Calculated properties

compound & space group & system & method & result & experiment \\
\hline
D019 Al$_3$Y & - & - & vdW-DF3-opt2 & lattice constant a 6.283 Å; lattice constant c 4.557 Å & a = 6.276, c = 4.582 Å (Ni3Sn type, single crystal, X-ray diffraction) \\
CsGeI3 & R3m & on the r2SCAN+rVV10 structure & mBJ & calculated least direct gap 0.86 eV & band gap = 1.63 eV \\
SmScO3 & Pnma & - & rev-vdW-DF2 & isotropic shear modulus 86.0 GPa; isotropic Young's modulus 221 GPa; isotropic Poisson's ratio 0.284; elastic constant C11 301 GPa; elastic constant C12 116 GPa; elastic constant C13 128 GPa & - \\
NdN & Fm-3m & - & revPBE & lattice constant a 5.193 Å & a = 5.15 Å (NaCl type) \\